First-principles data

HSE06 predicts that Ga2Al2P3Sb [P3m1] (remark: without LO-TO splitting) has a highest phonon wavenumber at q = 0 (without LO–TO splitting) of 441 1/cm. PET-OMat-S (machine-learned potential) gives monoclinic ordered SnS₀.₇₅Se₀.₂₅ [C2/m] a highest Γ-point phonon frequency of the simulation cell of 194.1 1/cm. HSE06 gives trigonal Hg₂Cd₄STe₅ [P3m1] (+2% isotropic strain within the (0001) plane) a calculated E_g (direct) of 0.493 eV, an elastic strain energy of 6.229 meV atom⁻¹ and an avg. in-plane stress (+ = tension) of 1.431 GPa. PBEsol gives hexagonal Nb₄SiC₂Sb [P6̄m2] (remark: without LO-TO splitting) a highest phonon wavenumber at q = 0 (without LO–TO splitting) of 616 1/cm. PBEsol predicts that orthorhombic Zn₂HgTe₃ [C222₁] has a hole effective mass (harmonic mean over directions) of 0.112 m_0, a Hill shear modulus of 20.20 GPa, a Hill-averaged Young's modulus of 53.05 GPa, a VRH Poisson's ratio of 0.313 and a polycrystalline longitudinal sound velocity of 3.351 km s⁻¹. vdW-DF3-opt2 gives orthorhombic ordered GaP₀.₂₅As₀.₂₅Sb₀.₅ [Pmm2] (-1.5% uniaxial deformation along [010]) (remark: without LO-TO splitting) a highest phonon wavenumber at q = 0 (without LO–TO splitting) of 318 1/cm. LDA gives cubic InPtMg [F4̄3m] a calculated E_g of 0.00 eV. r2SCAN+D4 gives tetragonal indium monoselenide [I4/mmm] a cell volume per atom of 24.7 Å^3/atom. r2SCAN+SOC predicts that rhombohedral In₂S₂Te [R3m] has a density of states within about 0.2 eV of the Fermi energy of 0.216 states/eV per atom. Stillinger-Weber (force field) predicts that rhombohedral ordered Cd₀.₂₅Hg₀.₂₅Zn₀.₅S [R3m] has a Hill shear modulus of 32.37 GPa, a Hill-averaged Young's modulus of 85.83 GPa, an elastic modulus C11 of 134.5 GPa, an elastic modulus C12 of 58.67 GPa, an elastic modulus C13 of 55.62 GPa and an elastic modulus C33 of 129.8 GPa. LDA gives orthorhombic VNb₂B₄ [Immm] a density of states within about 0.2 eV of the Fermi energy of 0.384 states/eV per atom. r2SCAN predicts that monoclinic Ga₃Zn₃Sb₂AsS₃ [Cm] has a cell volume per atom of 23.3 Å^3/atom.